Computed values

Formula & System & Functional & Fe–N(ligand ring) bond length (mean) [Å] & Average Fe–O(hydroxide) bond length [Å] & ⟨r(Fe–OH2)⟩ [Å] & Hydrogen-bond number NHB (donor: solute, acceptor: outer waters) & Hydrogen-bond number NHB (donor: outer waters, acceptor: solute) \\
\hline
aqueous [Fe(C3H4N2)2(OH)(H2O)3]²⁺ & octahedral, sextet, ligand bound by 2 ring N, protonated at ring N ×2; ligand, in any protonation state: pyrazole & B3LYP-D4/C-PCM with 12 explicit outer waters & 2.111 & 1.857 & 2.123 & 9 & 2 \\